Simulation summary

Within PBEsol on HSE06 geometries, a ruthenium interstitial in corundum (Al₂O₃) (charge +3, spin 1/2, about C1 symmetry) is found to have a total spin-up minus spin-down population of the Al atoms of 0.02 electrons, a total spin-up minus spin-down population of the O atoms of 0.25 electrons and a total spin-up minus spin-down population of the Ru atoms of 0.73 electrons.
Decohesion at a (111) layer of interstitial carbon atoms in cubic Ir (Fm3̄m) (3.91 C per nm² or 1 per 4 primitive cells of the plane, neutral cell, cut between atomic planes 2.22 Å apart) was studied in r²SCAN, where its rigid-body separation energy E_sep at a crack opening of 0.25 Å equals 0.484 J/m², its rigid-body separation energy E_sep at a crack opening of 0.45 Å equals 1.178 J/m², its rigid-body separation energy E_sep at a crack opening of 0.65 Å equals 1.866 J/m², its rigid-body separation energy E_sep at a crack opening of 0.9 Å equals 2.564 J/m², its rigid-body separation energy E_sep at a crack opening of 1.4 Å equals 3.363 J/m² and its rigid-body separation energy E_sep at a crack opening of 2.2 Å equals 3.821 J/m².
The reaction O-AlMe(OiPr)* + OH → O-Al(OH)(OiPr)* + Me (ligand's substitution by a radical; following O-H* + AlMe2(OiPr) → O-AlMe(OiPr)* + CH4; the grafted Al is bonded to one O and one OH of the surface) on α-cristobalite SiO2(101) with 4.9 single silanols per nm² (1.63 nm² cell) was studied in RPBE//r²SCAN+rVV10 (remark: not checked against measurements; a barrierless path may exist; the saddle may be that of another motion), where its transition-state energy relative to the separated reactants equals -1.05 eV and its ΔE‡_rev (adsorbed products) equals 0.93 eV.
Within DD-PBE0 on HSE06 geometries, the complex formed by hafnium-site magnesium and hafnium-site magnesium in ferroelectric orthorhombic HfO₂ (charge -1, spin 1/2, about C1 symmetry, nucleus: Mg with 7 O at 1.95 to 2.35 Å, part of the defect, 2.06 Å from the atom with the most spin) (remark: this charge is never the stable one; the electron may be partly the host's own) is found to have an atomic spin population (Voronoi partitioning) of -0.002 electrons.
Within r²SCAN on r²SCAN+rVV10 geometries, the reaction Si-CH3 + H2S → Si-SH + CH4 of one molecule with one Si-CH3 bond in porous OSG (SiCOH) with CH3/Si = 2/3 (Si₂₇C₁₈O₄₅H₅₄ cell) (mean over 3 typical bonds) (remark: barely checked against measurements; the glass is a bond-switching model; probably about 0.2 eV too low, to judge by coupled cluster on molecules) is found to have a transition-state energy relative to the gas-phase molecule and pristine glass of 2.43 eV and an activation barrier ΔE‡ referenced to the molecule's most stable precursor state at the bond of 2.59 eV.
Within ωB97M-V/SMD//B3LYP-D4 with no outer waters, the aqueous conversion of [Zr(C2H3O3)(OH)(H2O)5]²⁺ (dodecahedral, singlet, ligand bound by 1 alcohol OH and 1 carboxyl O, protonated at coordinated alcohol O) to [Zr(C2H3O3)(OH)(H2O)4]²⁺ (pentagonal bipyramidal, singlet, ligand bound by 1 alcohol OH and 1 carboxyl O, protonated at coordinated alcohol O) (balanced by liquid water; ligand, in any protonation state: glycolate) (remark: not checked against measurements) is found to have a Gibbs energy change under standard-state conditions at 25 °C of -6.8 kJ/mol.
Within HISS, zirconium-site copper in baddeleyite (ZrO₂) (net spin 2 μB at charge +1 and 1 μB at charge 0) (remark: the same atoms are lower as another defect; such values missed their lab check) is found to have a Franck–Condon shift dFC in charge state +1, from the geometry of charge state 0 of 1.20 eV, a Huang–Rhys factor S for relaxation in charge state +1 from the geometry of charge state 0 of 34, an effective phonon energy ħΩ in charge state +1, along the +1/0 configuration coordinate of 30 meV, a Franck–Condon shift dFC in charge state 0, from the geometry of charge state +1 of 1.17 eV, a Huang–Rhys factor S for relaxation in charge state 0 from the geometry of charge state +1 of 29 and an effective phonon energy ħΩ in charge state 0, along the +1/0 configuration coordinate of 34 meV.
Within PBE0-D3(BJ)/SMD//B3LYP-D4, the oxidation of the Si-Si bond in the silicon cluster model Si(SiH₃)(OH)₂-SiH₃ by H₂O₂ in aqueous solution (6 further explicit waters, etchant at 1 mol/L, multistep oxidation) (remark: this method missed its lab check; in ωB97M-V/SMD it lies below a neighboring minimum, so is no barrier from that side) is found to have a first transition-state free energy with respect to infinitely separated reactants (silicon–oxygen bond formation and hydrogen transfer, 25 °C) of 66.2 kJ/mol.
An O atom (bonded to 3 In; to 4 In without the defect; 2.71 Å from the defect) at an O vacancy (charge +2; the missing O was bonded to 4 In; nearest metals In at 2.3 Å, In at 2.5 Å, In at 2.7 Å, In at 2.8 Å and Zn at 3.1 Å) in amorphous InZnO_x (In/Zn = 1/1) was studied in LAK on r²SCAN geometries (remark: such values missed their lab check; a learned potential made the glass; includes a lasting rearrangement of the glass), where its ¹⁷O C_Q equals 4.65 MHz.
Within r²SCAN+rVV10, the band of the Ge-H stretch of GeH bonded to three Si (2 modes per cell) at the reacting site before the step H* + H* → H2(g) (at two top atoms that face each other across a trough (Ge-H and Ge-H)) on H-covered Si(110) surface (1.3 nm² cell) is found to have an intensity-weighted ⟨ν̃_harm⟩ of 2060 cm⁻¹, a 0→1 transition wavenumber (Morse oscillator estimate) of 1980 cm⁻¹ and a harmonic frequency ω of the deuterated analog (D for H) of 1466 cm⁻¹.
A Ni atom (bonded to 4 C, and to Si and 2 Ni of the surface) of intact adsorbed Ni(CO)4 on clean (010) face of orthorhombic NiSi (Pnma, shortest axis b) (coverage 0.89 per nm²) was studied in RPBE ΔSCF on r²SCAN+rVV10 geometries (remark: not checked against measurements; the thin slab distorts; the surface is metastable, as it has a lower form; partly dissociated, with a bond stretched by over 18%; at best metastable, as a reacted form is lower; less sure for a transition metal in a compound), where its XPS chemical shift of Ni 2p3/2 vs. Ni bonded to 4 C in Ni(CO)₄(g) (adsorbate-free surface work function added) equals -3.07 eV.
Within r²SCAN, SnO2 (P42/mnm) with P on 2.08% of the Sn sites (5.7×10²⁰ cm⁻³) (periodic array of neutral dopants, at the undoped r2SCAN lattice, no spin-orbit coupling) (remark: the same calculation in HSE06 missed its lab check) is found to have a Fermi level relative to the valence band maximum of 2.524 eV, an energy upshift ΔE of the fundamental absorption edge of 0.866 eV, an electron conductivity effective mass of 0.342 m_e and a bare plasma energy of 1.52 eV.
Within rev-vdW-DF2, an ordered monolayer of the thiol C6H6S (R-SH → RS* + ½ H2, R = phenyl) on unmodified rhodium (111) (3.22 molecules per nm², 1 per cell) (remark: not checked against measurements) is found to have an energy of reaction per attached molecule starting from the unfunctionalised substrate and the gas (negative if downhill) of -2.33 eV, an area-normalized reaction energy with respect to the uncoated substrate and the vapor (negative values favorable) of -7.5 eV/nm² and a surface work function prior to functionalisation of 5.46 eV.
gaseous LaH(OEt)2 (name: diethoxohydridolanthanum) was studied in binary-encounter-Bethe (BEB) theory on Hartree-Fock orbitals with an ωB97M-V threshold (remark: not checked against measurements), where its σ_ion (total, electron impact, 10 eV) equals 0.546 Å², its σ_ion (total, electron impact, 12 eV) equals 1.42 Å², its σ_ion (total, electron impact, 15 eV) equals 3.35 Å², its σ_ion (total, electron impact, 20 eV) equals 7.45 Å², its σ_ion (total, electron impact, 30 eV) equals 13.3 Å² and its σ_ion (total, electron impact, 50 eV) equals 18.5 Å².
Within PBEsol ΔSCF on r²SCAN+rVV10 geometries, an O atom (bonded to H and C) of intact adsorbed EtCOOH on unpassivated germanium (100) in the p(2×2) tilted-dimer structure (coverage 0.78 per nm²) (remark: less sure, as electrons probably drifted into a level that the hole pulls down) is found to have a binding energy Eb of the oxygen 1s level with respect to the vacuum level of the surface without adsorbates (calibrated to one measured line) of 538.66 eV.
Within PBE0-D3(BJ)//ωB97X-D3(BJ), the product complex of the gas-phase ligand exchange Ir(Me-amd)(CO)2 + Zn(C2H5)2 → Ir(C2H5)(CO)2 + Zn(Me-amd)(C2H5) (singlet; Me-amd: N,N'-dimethylacetamidinate) (remark: not checked against measurements) is found to have an enthalpy minus the summed enthalpies of the isolated reactants, all at 298 K of -121.8 kJ/mol.
the reaction HCOOH* → HCOO* + H* on Mo(110) precovered with 2.3 acac per nm² (1.75 nm² cell, acac: acetylacetonate) was studied in r²SCAN+rVV10//rev-vdW-DF2 (remark: not checked against measurements; the layer has a lower arrangement that the search missed), where its ΔE_rxn (species adsorbed separately) equals -1.51 eV.
Within r²SCAN on r²SCAN+rVV10 geometries, an unsupported (001) nanosheet comprising 6 cationic layers of m-ZrO₂ (P21/c) (2×1 cell, bare, doped with 2 Y for Zr and 1 O vacancy per 54 Å² cell, dopants in the middle layers) (remark: not checked against measurements; the doped film is only metastable) is found to have an energy of solution of cubic bixbyite Y₂O₃ with formation of monoclinic ZrO₂ of 0.516 eV per Y and a vacuum-level step change abs(ΔE_vac(doped) − ΔE_vac(undoped)) of 0.06 eV.
a regular Si-Si bond with 2 added F atoms near the Si₄O₅N₂/Si(001) interface (0.1 Å into the amorphous Si4O5N2 from interface 2) was studied in HISS (remark: one site in one model; shallow levels aren't counted), where its stable charge q for EV ≤ EF ≤ EC of Si equals 0.00 e.
Brittle cleavage parallel to the (0001) crystallographic plane of hexagonal Os (P6₃/mmc) (cut between atomic planes 2.16 Å apart) was studied in r²SCAN, where its cohesive stress at a rigid separation of 0.15 Å equals 32.0 GPa, its cohesive stress at a rigid separation of 0.3 Å equals 45.8 GPa, its cohesive stress at a rigid separation of 0.45 Å equals 49.0 GPa, its cohesive stress at a rigid separation of 0.6 Å equals 47.5 GPa, its cohesive stress at a rigid separation of 0.8 Å equals 42.4 GPa and its cohesive stress at a rigid separation of 1.05 Å equals 34.1 GPa.
Within TASK on r²SCAN geometries, cubic BN (F-43m) with C on 3.12% of the N sites (2.7×10²¹ cm⁻³) (periodic array of neutral dopants, at the undoped r2SCAN lattice, site symmetry -43m, no spin-orbit coupling) (remark: not checked against measurements; another form is close in energy, and other methods may prefer it) is found to have a penetration of the Fermi level into the valence band of the impurity-free host with as many holes in a uniform negative background of 0.327 eV.
Vacancy-mediated migration of beryllium in hexagonal Ta₂AlC (P6₃/mmc) (on Al's site, paired with a vacancy of Al) was studied in RPBE on r²SCAN geometries (remark: not checked against measurements), where its solute–vacancy binding energy (positive = attractive) equals -0.06 eV.
BAs (F-43m) (under a constant hydrostatic tension of 2 GPa, in shear on (111) along [11-2], other stresses relaxed, stress and strain counted from the hydrostatic state) was studied in RPBE, where its true stress in shear at 21% strain equals 15.4 GPa, its true stress in shear at 24.5% strain equals 16.4 GPa, its true stress in shear at 28% strain equals 17.2 GPa, its true stress in shear at 31.5% strain equals 17.6 GPa, its true stress in shear at 35% strain equals 17.9 GPa and its true stress in shear at 38.5% strain equals 17.9 GPa.
Within PBEsol on rescaled r²SCAN geometries, a free-standing 0.87 nm thick (110) film of Ru2Al3 (I4/mmm) (4 atomic layers, 300 K, current along [1-1-1]) (remark: not checked against measurements) is found to have a Sharvin conductance per unit width with EF shifted by -0.2 eV of 5.43 G₀/nm, a Sharvin conductance per unit width with EF shifted by -0.1 eV of 5.17 G₀/nm, a Sharvin conductance per unit width with EF shifted by +0.1 eV of 4.96 G₀/nm and a Sharvin conductance per unit width with EF shifted by +0.2 eV of 4.47 G₀/nm.